We ran r2SCAN on monoclinic Al2O3 (alumina) (space group #15) and found that its nearest neighbours (Al–O) is 1.73 Å.